Pd at the coincidence-site-lattice interface Ru(0001)/bcc Ta(110) (substitution at the most open Ru site, coverage one solute per 0.76 nm², 6:5 surface-cell coincidence, twist 19.5°, Ta strained 0.2%/-1.8%) was studied in r2SCAN meta-GGA (remark: not checked against measurements; an idealized interface, with no sites tried inside the Ta), where its E_seg vs. substitutional solute in bulk Ru (E_seg < 0: segregation favored) equals -0.48 eV.